a 3-atom W cluster on bare TaC(100), lowest form found, unreacted with the surface by r2SCAN+rVV10 (remark: this method missed its lab check) => cluster binding energy per atom vs. separated adatoms on the surface (positive = bound) 1.52 eV, adatom detachment energy (one atom, final state an isolated adatom) 2.20 eV, E$_{form}$ per atom (vs. bulk metal) 2.55 eV, energy released per atom on forming the adsorbed cluster from free gas-phase atoms (positive if exothermic) 5.81 eV
Σ37 (43-70)[0001] symmetric tilt grain boundary in hcp Ru by r²SCAN (remark: not checked against measurements; may depend on the cell's size) => W$_{sep}$ (to plain, relaxed crystal faces) 5.59 J/m²
gaseous RhCp(C2H4)2⁻, doublet, anion of: (cyclopentadienyl)bis(ethylene)rhodium by ωB97X-D3(BJ) (remark: the ion is at best metastable) => charge on the Rh atom from Hirshfeld population analysis (HPA) 0.32 e, q$_{Hirshfeld}$(Cp) -0.58 e, Hirshfeld charge on each ethylene ligand -0.36 e, Hirshfeld spin on Rh 0.66, Hirshfeld ρ$_{spin}$(Cp) 0.18, Hirshfeld spin population on each ethylene ligand 0.08
gaseous Au(PH3)⁻, singlet, anion of: (phosphine)gold by ωB97X-D3(BJ) => charge on the Au atom from Hirshfeld population analysis (HPA) -0.78 e, Hirshfeld fragment charge q(phosphine) -0.22 e